DFT results

Bi on Ni's site in amorphous Ni50Zr50, mean over sites by r²SCAN (remark: this method missed its lab check; a learned potential made the glass; only 1 site gave a value; sites were chosen for an easy hop of the host's atom) → activation energy of the vacancy hop relative to Ni's own (barrier difference less binding) -0.54 eV